Simulation summary

We ran PBEsol on randomly placed Mo atoms on Si sites in MoSi2 (I4/mmm) (12.2 per 100 lattice sites, or 18% of the Si sites) (remark: a cell changed shape, which a film might not allow) and found that its d_min(Mo–Mo) is 2.39 Å, its shortest Mo–Si distance is 2.43 Å and its d_min(Si–Si) is 2.49 Å.